When zinc impurity at the CSL Σ5 (310)[001] symmetric tilt boundary in fcc aluminum (solute swapped for an Al atom 1.3 Å from the plane of the boundary, one per 1.01 nm² of boundary area) is calculated with r2SCAN (remark: this method missed its lab check), the ΔE_seg (bulk Al substitutional reference, negative = exothermic segregation) is -0.19 eV.